Calculated properties

Compound, Symmetry, Case, Functional, Remark, Surface energy γ [J m-2]
TiV2, P63/mmc, "(10-10) surface, 8.7 Å film", SOGGA, doubtful: it includes the strain energy of another functional's geometry, 2.3
ScV2, "I4/mmm, No. 139", "(110) surface plane, 9.0 Å thin film", MS1, doubtful: it includes the strain energy of another functional's geometry, 2.1
La3Cu4P4O2, "I4/mmm, No. 139", "(101) surface plane, 3.9 Å thin film", r²SCAN+rVV10, doubtful: it includes the strain energy of another functional's geometry, 1.2
Ba2Ag, "I4/mmm, No. 139", "(110) surface plane, 11.5 Å thin film", MACE-MPA-0 (machine-learned potential), -, 0.3